DFT results

Ho2NiIn [P4/mmm, #123], (001) facet, spin polarization neglected
functional: DFT (r2SCAN)
E_surf: 1.27 J/m^2

Ag8Hg4Ge3VO16 [Cm, #8], (100) facet
functional: DFT (r2SCAN)
E_surf: 0.50 J/m^2

Zr2Ti3Ge4 [P21/c], (30-2) surface
functional: DFT (r2SCAN)
E_surf: 1.96 J/m^2

Y2Zn3 [Immm, #71], (112) facet
functional: DFT (r2SCAN)
E_surf: 1.12 J/m^2